Computed values

formula	system	method	remark	N incorporation energy from HF and NH₃ with H₂O formed [eV per N]
a free-standing (001) film of 6 cation layers cut from polar orthorhombic (Pca21) HfO2	polar axis c, 1×2 cell, with 2 × (OH⁻ added on the positive face and H⁺ added on the negative face), doped with 1 N for O and 1 F for O per 52 Å² cell, dopants in the outermost cation layer at the polarization's positive face	PBEsol on r2SCAN+rVV10 geometries	not checked against measurements; includes a lasting rearrangement of the host	0.210